DFT results

WC predicts that the (110) surface of CoAgAl2 (Fm-3m) (8.5 Å film) has a density of electronic states g(E) within roughly 0.2 eV on either side of the Fermi level of 0.513 states/eV per atom. PET-MAD-S 1.6 (machine-learned potential) predicts that the (11-20) surface of AuAg (P-6m2) (8.6 Å film) has a surface energy σ of 1.0 J/m². GGA-PBEsol predicts that ScCoPt2 (P4/mmm) has a total magnetic moment per atom of 0.4 μB per atom. MS0 predicts that the rhombohedral Ag6Al (11-20) surface (R-3, #148) (d_slab = 3.8 Å) has a theoretical Eg of 0.0 eV. HSE06 hybrid DFT gives Rb2Al2Se3S (P1) a density of 3.203 g/cm3, a ⟨dNN⟩ of 2.627 Å, a cell length a of 5.964 Å, a lattice constant b of 7.184 Å, a unit-cell parameter c of 7.185 Å and an average distance from S to its 2 nearest neighbors of 2.249 Å. HSE12 gives the orthorhombic ordered Ge0.25Si0.75 (001) surface (Pmmn, #59) (d_slab = 21.9 Å, hydrogen termination) a theoretical minimum direct band gap of 1.624 eV. HSE06 hybrid DFT gives Sc on the Zr site (next to 2 Nb and 6 Rh) in monoclinic Zr6NbRh5 (C2/m, #12) (substitution level 1/12) (remark: doubtful: it includes the strain energy of another functional's geometry) a substitutional energy of -0.4 eV. r2SCAN+SOC predicts that orthorhombic Li2TlCl3 (Immm, #71) has an E_f of -1.7 eV/atom. HSE06 hybrid DFT predicts that trigonal Sr3HfGe2O9 (P-3m1, #164) has a theoretical largest gap near EF of 4.271 eV and a theoretical HOMO-LUMO gap of 4.271 eV. PET-OMAD-S (machine-learned potential) gives a neutral Ge-site vacancy in rhombohedral La8Ge3Se5 (R-3m, #166) (32-atom host supercell, chemical potentials taken from the elemental phases) a ΔEf of 1.7 eV. vdW-DF2 predicts that rhombohedral Ba3Pt7Cu2 (R-3m, #166) has a density of electronic states g(E) within roughly 0.4 eV on either side of the Fermi level of 0.423 states/eV per atom. HSE06 hybrid DFT predicts that Y3IrO7 (Cmcm) (remark: doubtful) has a theoretical Eg of 0.8 eV. PET-OMat-S (machine-learned potential) gives La2Fe2CSi2 (C2/m) a volume of 18 Å3/atom. HSE06 hybrid DFT predicts that a neutral native Pd interstitial in cubic YbPdBi (F-43m, #216) (cell size N_atoms = 24) (remark: doubtful) has a density of electronic states g(E) within roughly 0.4 eV on either side of the Fermi level of 0.883 states/eV per atom. r2SCAN+rVV10 predicts that W on the Ge site in hexagonal Mn3Ge (substitution level 1/6) has a density of electronic states g(E) within roughly 0.4 eV on either side of the Fermi level of 0.710 states/eV per atom, a spin polarization near EF of -28.94 %, a total magnetization of the cell of 60.88 μ_B and a largest on-site spin moment of 3.604 μ_B. DFT-LDA predicts that the orthorhombic CrMoAs2 (010) surface (Pmc21, #26) (d_slab = 18.7 Å) (remark: doubtful: it includes the strain energy of another functional's geometry) has a surface energy σ of 2.6 J/m². r2SCAN meta-GGA gives trigonal Mo3RuCo2Si3 (P3m1, #156) a cell length a of 3.944 Å, a unit-cell parameter c of 9.900 Å, a density of 7.359 g/cm3, a ⟨dNN⟩ of 2.398 Å and a closest atom–atom distance of 2.356 Å. GGA-PBEsol gives Fe7Ni2 (P-3m1) a density of electronic states g(E) within roughly 0.4 eV on either side of the Fermi level of 1.106 states/eV per atom, a spin polarization near EF of -44.38 % and a largest on-site spin moment of 2.673 μ_B. r2SCAN+rVV10 gives the trigonal Nb10Ge7 (10-10) surface (P-31m, #162) (d_slab = 13.4 Å) a density of electronic states g(E) within roughly 0.2 eV on either side of the Fermi level of 0.624 states/eV per atom. r2SCAN+rVV10 gives a neutral Na vacancy (site 2 of 2) in Na2MnSnSe4 (I-4) (32-atom cell) (remark: doubtful) a total magnetization of the cell of 0.195 μ_B and a largest on-site spin moment of 4.318 μ_B. r2SCAN meta-GGA gives rhombohedral Ni2Sn3 (R-3c, #167) a lowest optical-branch frequency at the BZ center (negative for an imaginary mode) of 43.32 cm^-1. GGA-PBEsol predicts that the orthorhombic ordered In0.5Ga0.5Sb (010) surface (Pmn21, #31) (d_slab = 18.0 Å) has an electron affinity (EA) of 4.2 eV. PET-OMAD-S (machine-learned potential) predicts that the (001) surface of Pb4SSe3 (P21/m) (12.1 Å film) has a surface energy σ of 0.2 J/m². r2SCAN meta-GGA predicts that K on the La site (next to 2 S, 1 Sn and 3 Te) in triclinic La6Sn2Te3S (P-1, #2) (substitution level 1/18) has a cell length a of 4.582 Å, a lattice constant b of 9.175 Å, a unit-cell parameter c of 10.26 Å, a doped-site bond distance d_avg, averaged over the 6 nearest neighbours of 3.363 Å and a volumetric strain based on volume per atom of 1.127 %.